DFT results

We ran r2SCAN+U on trigonal PbMgCoF6 (P-31c) and found that its volume is 14.3 Å³/atom.
We ran r2SCAN+rVV10 on triclinic MnP2S8 (P-1) and found that its elastic constant (C45) is -4.4 GPa, its elastic constant (C46) is -1.0 GPa and its elastic constant (C56) is 6.1 GPa.
When Tl4O3 (P21/m) is calculated with r2SCAN+rVV10, the elastic constant (C46) is 0.8 GPa.
We ran r²SCAN on tetragonal NiZr2N2 (I4/mmm) and found that its colour CIELAB (L*) is 66, its colour CIELAB (a*) is 0.00, its colour CIELAB (b*) is 3 and its colour CIELAB (C*) is 3.
When monoclinic Ba2Mg2Ga (C2/c) is calculated with r²SCAN, the mean Bader charge (Ba) is 0.98 e, the mean Bader charge (Mg) is 0.33 e and the mean Bader charge (Ga) is -2.62 e.
We ran r²SCAN on monoclinic Ca2Rh2In3 (C2/m) (remark: metallic, and in good metals electrons carry most of the heat) and found that its bulk over shear modulus is 2.37, its longitudinal sound speed is 4.10 km/s, its transverse sound speed is 2.13 km/s, its mean sound speed is 2.38 km/s, its Debye temperature is 252 K and its minimum lattice thermal conductivity is 0.59 W/(m K).
When rhombohedral TaV(PO4)3 (R3c) is calculated with r2SCAN+U, the quadrupole coupling size (V) is 14.0 MHz, the highest NQR line (V) is 3.00 MHz, the field gradient Vzz (P) is -2.09 ×10²¹ V/m² and the field gradient's asymmetry (P) is 0.25.
When orthorhombic Ti3Mo3Ga2 (Pmm2) is calculated with r²SCAN, the nearest neighbours (Mo–Mo) is 2.39 Å, the nearest neighbours (Ti–Mo) is 2.44 Å, the nearest neighbours (Ti–Ti) is 2.49 Å, the nearest neighbours (Mo–Ga) is 2.76 Å and the nearest neighbours (Ti–Ga) is 2.76 Å.
When orthorhombic CuZn4Al (Fmmm) is calculated with r²SCAN (remark: metallic, and in good metals electrons carry most of the heat), the bulk over shear modulus is 3.58, the longitudinal sound speed is 4.38 km/s, the transverse sound speed is 1.98 km/s, the mean sound speed is 2.23 km/s, the Debye temperature is 269 K and the minimum lattice thermal conductivity is 0.76 W/(m K).
When trigonal NaGaHfBr6 (P-31c) is calculated with r2SCAN+rVV10, the electron mass (in the ab plane) is 1.1 m_e and the electron mass (along c) is 0.88 m_e.
When LaHfTa3O11 (C2) is calculated with r²SCAN, the formation energy is -3.41 eV/atom.
When monoclinic Ca2CuGa (P21/m) is calculated with r²SCAN, the electrons per atom (filled shells, Cu 3d) is 9.8, the band centre from the Fermi level (filled shells, Cu 3d) is -3.07 eV, the electrons per atom (filled shells, Ga 4s) is 1.6, the band centre from the Fermi level (filled shells, Ga 4s) is -6.13 eV, the electrons per atom (filled shells, Ga 4p) is 3.4 and the band centre from the Fermi level (filled shells, Ga 4p) is -1.64 eV.